Simulation summary

TmCoGe (Pnma, #62); r²SCAN; ρ × λ (worst axis) 56.8 ×10⁻¹⁶ Ω m²
UO3 (P212121); r²SCAN; stiffness matrix element C<sub>11</sub> 163 GPa; stiffness matrix element C<sub>12</sub> 74.4 GPa; stiffness matrix element C<sub>13</sub> 55.8 GPa; stiffness matrix element C<sub>22</sub> 138 GPa; stiffness matrix element C<sub>23</sub> 51.1 GPa; stiffness matrix element C<sub>33</sub> 134 GPa
LaNiHf<sub>2</sub>N<sub>4</sub> (Cmcm, #63); r²SCAN; avg. Bader vol. (La) 17.7 Å^3; avg. Bader vol. (Ni) 9.7 Å^3; avg. Bader vol. (Hf) 10.7 Å^3; avg. Bader vol. (N) 12.8 Å^3
FeIr3Al2 (P4/mmm); r²SCAN with spin–orbit coupling; magnetocrystalline anisotropy coefficient 2.32 MJ/m³; E<sub>MCA</sub> 1.2 meV per magnetic atom; magnetic anisotropy field H<sub>K</sub> 9.3 T; κ (magnetic hardness) 2.72; theoretical maximum energy product 79 kJ/m³; spin magnetisation 0.63 T